compound & symmetry & method & remark & energy of mixing from Ga2O3 and Gd2O3 in the C2/m structure [meV/atom] \\
\hline
GdGaO3 & C2/m & r2SCAN meta-GGA & doubtful: the cell and its end members may not have kept one structure & 143.7 \\